Computed values

silver protactinium selenide (AgPaSe3) [C2/m]; r²SCAN+rVV10; mean Bader basin volume (Ag) 19.7 Å³; mean Bader basin volume (Pa) 19.8 Å³; mean Bader basin volume (Se) 31.4 Å³
cesium calcium phosphate [P2_1/m]; r2SCAN meta-GGA; mean Bader basin volume (Cs) 35.6 Å³; mean Bader basin volume (Ca) 12.2 Å³; mean Bader basin volume (P) 2.8 Å³; mean Bader basin volume (O) 17.1 Å³
Dy-BTC (C9H3DyO6); r²SCAN+rVV10; mean Bader basin volume (Dy) 13.8 Å³; mean Bader basin volume (H) 6.0 Å³; mean Bader basin volume (C) 9.0 Å³; mean Bader basin volume (O) 16.1 Å³
yttrium oxytelluride [Fddd]; r2SCAN meta-GGA; mean Bader basin volume (Y) 13.7 Å³; mean Bader basin volume (O) 14.0 Å³; mean Bader basin volume (Te) 39.1 Å³